Simulation summary

clean Si(100)-p(2×2) (buckled dimers) + 6.8 HCl/nm², recoil ejection of Si2HCl3 from the surface, Si₂HCl₃ with 2 Si-Si bonds to the surface given 23.22 eV of translational energy straight out along the normal, its Si starting 3.16 Å under the highest atom, single run in a 1.18 nm² cell at 0 K; r2SCAN molecular dynamics; magnetic moment summed over the atomic spheres of the Si₂HCl₃ at 75.73 fs: 0.00 μ_B; magnetic moment summed over the atomic spheres of the Si₂HCl₃ at 87.21 fs: 0.00 μ_B; magnetic moment summed over the atomic spheres of the Si₂HCl₃ at 101.1 fs: 0.00 μ_B